Au2CdLu2 (P4/mbm) (without spin polarization) was studied in r2SCAN meta-GGA, where its E_form equals -0.8 eV per atom.